Calculated properties

Mo3S3I [R-3, rhombohedral], neutral vacant Mo site (VMo), Mo-rich
functional: r²SCAN+rVV10
defect formation energy: 2.35 eV